Calculated properties

crystal & symmetry & functional & remark & E$_{form}$ [eV/atom] \\
\hline
O$_6$PbSr$_2$Zr & P4/mmm & r²SCAN & doubtful: it includes the strain energy of another functional's geometry & -2.68 \\